r2SCAN predicts that Sc6P3SeS2 (C2/m, no. 12) has a CIELAB lightness L* of 58, a CIE 1976 a* coordinate of -2, a b* coordinate in CIELAB colour space of -8 and a CIELAB chroma C* of 8.